{"formula": "SrSi₂", "sg": "R3̄m", "case": "neutral vacancy on the Si sublattice, supercell size: 36 atoms, chemical potential limit: Si-rich", "xc": "vdW-DF-C09", "E_form [eV]": 2.64}
{"formula": "WNbS₄", "sg": "P6̄m2", "case": "neutral W antisite on the Nb site, relative to the pure elements, supercell of 24 atoms", "xc": "PET-OMAD-S (machine-learned potential)", "remark": "doubtful: it includes the strain energy of another functional's geometry", "E_form [eV]": 0.52}
{"formula": "Li3Mg2", "sg": "P-1", "case": "neutral Li vacancy (next to 10 Li and 4 Mg), 35-atom cell, Li-rich", "xc": "DFT-PBEsol", "remark": "doubtful: it includes the strain energy of another functional's geometry", "E_form [eV]": 0.72}
{"formula": "SiO₂", "sg": "P1", "case": "neutral Li in an interstitial position, supercell size: 24 atoms, chemical potential limit: Si-rich", "xc": "DFT-r2SCAN", "remark": "doubtful: it includes the strain energy of another functional's geometry", "E_form [eV]": 1.29}
{"formula": "PdTaNbS6", "sg": "Cm", "case": "neutral Pd interstitial, 27-atom cell, from the pure elements", "xc": "PBE+D3(BJ)", "E_form [eV]": -0.05}
{"formula": "SiC", "sg": "I4/mmm", "case": "neutral C vacancy, under +2% of biaxial strain in the (001) plane, 32-atom cell, Si-rich", "xc": "DFT-PBEsol", "E_form [eV]": 1.13}
{"formula": "PbGeC₂", "sg": "P4̄m2", "case": "neutral vacancy on the C sublattice, relative to the pure elements, supercell of 32 atoms", "xc": "DFT-PBEsol", "E_form [eV]": -0.01}
{"formula": "ordered In₀.₅Al₁.₅O₃", "sg": "Cm", "case": "neutral In antisite on the Al site (site 2 of 3), relative to the pure elements, supercell of 30 atoms", "xc": "DFT-PBEsol", "E_form [eV]": 3.82}
{"formula": "Al₄In₂NAs₅", "sg": "P3m1", "case": "neutral In antisite on the Al site (site 2 of 4), relative to the pure elements, supercell of 36 atoms", "xc": "DFT-PBEsol", "E_form [eV]": 0.63}
{"formula": "TaWSSe3", "sg": "P3m1", "case": "neutral Se interstitial, 24-atom cell, from the pure elements", "xc": "MS2", "remark": "doubtful: it includes the strain energy of another functional's geometry", "E_form [eV]": 2.78}
{"formula": "WMoSi4", "sg": "Cmmm", "case": "neutral Mo vacancy, 36-atom cell, from the pure elements", "xc": "DFT-PBEsol", "E_form [eV]": 3.75}
{"formula": "MoNbSSe₃", "sg": "P3m1", "case": "neutral vacancy on the S sublattice, relative to the pure elements, supercell of 24 atoms", "xc": "optB88-vdW", "remark": "doubtful: it includes the strain energy of another functional's geometry", "E_form [eV]": 3.45}
{"formula": "PtMg₂Li", "sg": "Fm3̄m", "case": "neutral vacancy on the Mg sublattice, relative to the pure elements, supercell of 32 atoms", "xc": "r2SCAN+rVV10", "remark": "doubtful: it includes the strain energy of another functional's geometry", "E_form [eV]": 1.34}
{"formula": "GaS", "case": "neutral Ga antisite on the S site in a sheet, supercell size: 36 atoms, chemical potential limit: Ga-rich", "xc": "DFT-PBE", "E_form [eV]": 2.18}
{"formula": "Ti₃La₄O₁₂", "sg": "R3̄", "case": "neutral H in an interstitial position, relative to the pure elements, supercell of 38 atoms", "xc": "SevenNet-0+D3(BJ) (machine-learned potential)", "E_form [eV]": 0.25}
{"formula": "TaYO₄", "sg": "P2₁", "case": "neutral H in an interstitial position, relative to the pure elements, supercell of 24 atoms", "xc": "PET-OMat-S (machine-learned potential)", "E_form [eV]": 1.10}